Calculated properties

Formula & Symmetry & Functional & Result \\
\hline
Sm3GaS6(110) & Pnnm & r2SCAN & surface energy 0.69 J m⁻² \\
Cu5Si & P-62m & r2SCAN+rVV10 & bulk elastic modulus 173 GPa \\